compound; symmetry; system; method; remark; result
MgPdTe4; P21/c; -1% biaxial strain in the (010) plane; GGA-PBEsol; -; "maximum distance from Te to its first-shell neighbors 2.956 angstrom; out-of-plane strain ε⊥ for the (010) orientation 1.066 %"
Pb2Sn4Se3Te3; P2/m; -2.4% biaxial strain in the (001) plane; GGA-PBEsol; -; "maximum distance from Te to its first-shell neighbors 3.169 angstrom; out-of-plane strain ε⊥ for the (001) orientation 2.627 %"
SnGeSb4Te8; C2/m; -2.4% biaxial strain in the (100) plane; GGA-PBE; -; "maximum distance from Te to its first-shell neighbors 3.353 angstrom; out-of-plane strain ε⊥ for the (100) orientation 2.551 %"
orthorhombic NbWS3Te; Pmm2; +1.6% uniaxial strain along [001]; PBE+D3(BJ); -; "maximum distance from Te to its first-shell neighbors 2.782 angstrom; mean transverse normal strain -0.437 %"
triclinic Te4Se5; P1; +1.5% biaxial strain in the (100) plane; GGA-PBEsol; -; "maximum distance from Te to its first-shell neighbors 3.286 angstrom; out-of-plane strain ε⊥ for the (100) orientation -1.407 %"
Cd4ZnTe5; Imm2; -; r²SCAN; -; maximum distance from Te to its first-shell neighbors 2.841 angstrom
monoclinic ordered GeS0.25Te0.25Se0.5; Pm; -1% biaxial strain in the (001) plane; rVV10; -; "maximum distance from Te to its first-shell neighbors 2.871 angstrom; out-of-plane strain ε⊥ for the (001) orientation 0.612 %"
monoclinic ordered GaTe0.375Se0.375S0.25; Cm; +1.5% uniaxial strain along [010]; PBE+D3(BJ); -; "maximum distance from Te to its first-shell neighbors 2.664 angstrom; mean transverse normal strain -0.347 %"
monoclinic BiSbTe3; P21/m; +1% biaxial strain in the (001) plane; PBE+D3(BJ); -; maximum distance from Te to its first-shell neighbors 3.234 angstrom
orthorhombic ordered Hg0.2Zn0.8Se0.8Te0.2; Imm2; -1.2% biaxial strain in the (001) plane; GGA-PBE; -; "maximum distance from Te to its first-shell neighbors 2.632 angstrom; out-of-plane strain ε⊥ for the (001) orientation 1.413 %"
orthorhombic InCuOTe; Pmm2; at 1 GPa; GGA-PBEsol; -; "maximum distance from Te to its first-shell neighbors 2.788 angstrom; volumetric strain -1.415 %"
GeSc2Se2Te2; Imm2; -2% biaxial strain in the (001) plane; DFT-LDA; doubtful; maximum distance from Te to its first-shell neighbors 2.937 angstrom
W3MoTe8; Pm; +0.75% uniaxial strain along [001]; PBE+D3(BJ); -; "maximum distance from Te to its first-shell neighbors 2.817 angstrom; mean transverse normal strain -0.119 %"